Simulation summary

SiH2 adsorbed on bare Mo(110), coverage 0.89 per nm², intact by r2SCAN+rVV10 (remark: at best metastable, as a reacted form is lower in r2SCAN+rVV10) => shortest bond from adsorbate Si to surface Mo 2.47 Å, shortest bond from adsorbate H to surface Mo 1.83 Å, largest change in Si-H bond length on adsorption 0.185 Å